We ran r2SCAN+rVV10 on hexagonal ordered Zr₀.₅Ti₀.₅Te in P-6m2 and found that its heat of formation is -0.90 eV atom⁻¹.
We ran r2SCAN on Li8TiS6 in P63cm and found that its calculated density is 1.80 g cm⁻³, its energy relative to the most stable decomposition products is 19 meV atom⁻¹ and its cohesive energy Ec is 3.84 eV atom⁻¹.
When tetragonal FeCaLiAs₂ in P4/nmm is calculated with r2SCAN, the largest atom-resolved magnetic moment is 2.38 μ_B, the saturation magnetization is 0.00 T, the abs((N_↑ − N_↓)/(N_↑ + N_↓)) at EF is 0.0 % and the energetic preference for ferromagnetism over the lowest-lying alternative ordering is -30 meV per magnetic atom.
We ran r2SCAN+rVV10 on BaSrSnSeS3 in Ama2 and found that its total magnetic moment per atom is 0.00 Bohr magnetons per atom.
We ran HSE06 on rhombohedral WTeO₆ in R-3 and found that its computed lowest direct bandgap is 3.81 eV and its calculated density is 6.82 g cm⁻³.
When rhombohedral InNaS₂ in R-3m is calculated with r2SCAN, the lattice contribution to the thermal conductivity at 300 K, maximized over direction (Boltzmann equation, r2SCAN functional) is 3.36 W m⁻¹ K⁻¹, the MFP below which phonons contribute 50% of κ_lat at 300 K (r²SCAN, BTE) is 11.9 nm, the isotopically pure average lattice thermal conductivity at 300 K (r2SCAN, BTE) is 2.87 W m⁻¹ K⁻¹ and the Γ_4ph/Γ_total of heat-carrying phonons at 300 K (r2SCAN, BTE) is 10 %.
We ran r2SCAN+rVV10 on rhombohedral AlAgS₂ in R-3m and found that its heat of formation is -0.85 eV atom⁻¹.
We ran HSE06 on rhombohedral CrKSe₂ in R-3m and found that its computed band gap Eg is 1.60 eV.
We ran r2SCAN on orthorhombic ordered Na₀.₂₅Li₀.₇₅I in Pmn2₁ and found that its calculated density is 3.22 g cm⁻³, its energy relative to the most stable decomposition products is 22 meV atom⁻¹ and its cohesive energy Ec is 2.75 eV atom⁻¹.
When hexagonal CdAu₃ in P6₃/mmc is calculated with r2SCAN, the line resistivity at 8 nm linewidth and 300 K (square cross-section, r2SCAN) is 15.8 uOhm cm.
We ran HSE06 on tetragonal ZnLi₂F₄ in I-42m and found that its computed lowest direct bandgap is 7.48 eV.
We ran r2SCAN+rVV10 on monoclinic Pb₂GeS₄ in P2₁ and found that its calculated density is 5.80 g cm⁻³, its energy relative to the most stable decomposition products is 7 meV atom⁻¹ and its cohesive energy Ec is 3.80 eV atom⁻¹.
When Ca2Al3O6 in I-43m is calculated with r2SCAN, the total magnetic moment per atom is 0.00 Bohr magnetons per atom.
When cubic PdLiTe in F-43m is calculated with linear response in r2SCAN, the electron-phonon coupling constant λ is 0.57.
When monoclinic NbCaO₂N in Cc is calculated with r2SCAN+rVV10, the cohesive energy Ec is 6.50 eV atom⁻¹.
When pyrite-type MgSe₂ (temperature: 300, carriers: holes, doping: 19) is calculated with AMSET in r2SCAN with spin-orbit coupling, the hole mobility at 300 K (AMSET) is 30 cm2/V·s, the p-type Seebeck coefficient S (10¹⁹ cm⁻³, 300 K, AMSET) is 438 μV K⁻¹ and the maximum p-type power factor at 300 K from AMSET is 54.5 μW/(cm K²).
We ran HSE06 on orthorhombic ThSrO₃ in Pnma and found that its computed band gap Eg is 5.49 eV.
We ran Boltzmann equation in PET-MAD, on a structure that the potential relaxed and DFT didn't on hexagonal Ga₃ScTl₂O₉ in P6₃cm (temperature: 300) and found that its off-diagonal fraction κOD/κL at 300 K (phonon Boltzmann transport, MLFF) is 8 %, its 4ph share of the total scattering rate of heat-carrying phonons at 300 K (phonon BTE with an ML potential) is 6 % and its phonon mean free path at 50% cumulative lattice thermal conductivity at 300 K (BTE, machine-learning potential) is 57.4 nm.
We ran PBEsol on AlB2-type ZrB₂ and found that its electron-phonon resistivity at 300 K along the direction of highest conductivity is 4.50 uOhm cm, its maximum-to-minimum directional resistivity ratio is 1.26 and its electrical resistivity of a square nanowire 8 nm wide at 300 K is 28.1 uOhm cm.
We ran r2SCAN on rhombohedral PbCaS₂ in R-3m and found that its heat of formation is -1.54 eV atom⁻¹.
When hexagonal Mo₃HgSe₆ in P-6m2 is calculated with r2SCAN+rVV10, the calculated density is 7.48 g cm⁻³, the energy relative to the most stable decomposition products is 7 meV atom⁻¹ and the cohesive energy Ec is 4.17 eV atom⁻¹.
We ran a thermal average over PBEsol's bands (fitted to HSE06's) on 2H-NbLiS₂ (carriers: electrons) and found that its HSE06 conductivity effective mass of electrons is 0.569 m_0.
When monoclinic WNbKO₆ in Cm is calculated with r2SCAN, the calculated density is 5.40 g cm⁻³ and the cohesive energy Ec is 6.15 eV atom⁻¹.
When tetragonal ZrBe₂F₈ in I-4 (temperature: 300) is calculated with Boltzmann equation in PBEsol, the average lattice thermal conductivity at 300 K from the Boltzmann transport equation (PBEsol) is 6.19 W m⁻¹ K⁻¹.
We ran r2SCAN+rVV10 on SbIO6 in R-3 and found that its mean atomic volume is 11.4 Å³ per atom.
When tetragonal AlSr₂SbO₆ in I4/m is calculated with a calculation of effective masses (r2SCAN on HSE06's structure, without spin-orbit coupling), the effective hole mass mh* along the direction of smallest mass is 1.04 m_0, the highest hole effective mass in any crystal direction is 2.16 m_0, the energy separation to the next band at the valence band maximum is 0.00 eV, the minimum interband spacing to the next-higher band over near-edge electron states is 2.79 eV and the minimum energy spacing between the highest and second-highest valence bands near the band edge is 0.00 eV.
We ran r2SCAN, from the optical spectrum on cubic ReMgPb₂O₆ in Fm-3m and found that its intraband plasma frequency is 2.34 eV.
When I-WCu₂S₄ in I-42m is calculated with a calculation of effective masses (r2SCAN on HSE06+D3's structure, without spin-orbit coupling), the magnitude of the exchange splitting of the valence band edge is 0.00 eV.
We ran r2SCAN on trigonal AlV₄GeC₂ in P-3m1 and found that its calculated density is 5.77 g cm⁻³, its energy relative to the most stable decomposition products is 7 meV atom⁻¹, its cohesive energy Ec is 5.73 eV atom⁻¹ and its DOS at the Fermi level is 0.53 per eV per atom.
When monoclinic Hf₃BaS₆ in C2/m is calculated with PBEsol, the calculated density is 5.82 g cm⁻³ and the DOS at the Fermi level is 0.33 per eV per atom.
When CuMo3S4 in P-1 is calculated with r2SCAN+rVV10, the mean atomic volume is 16.8 Å³ per atom.
When tetragonal Cu₄La₃P₄O₂ in I4/mmm is calculated with r2SCAN, the calculated density is 6.25 g cm⁻³, the energy relative to the most stable decomposition products is -38 meV atom⁻¹, the cohesive energy Ec is 5.15 eV atom⁻¹ and the DOS at the Fermi level is 0.27 per eV per atom.